Q: What does DFT (r2SCAN) give for orthorhombic Au2LiNaGe2 (space group Pmn2_1)?
A: The density ρ is 8.24 g/cm³, the decomposition energy (negative if stable) is 54 meV per atom, the energy of cohesion is 3.17 eV/atom and the DOS at the Fermi level is 0.23 per eV per atom.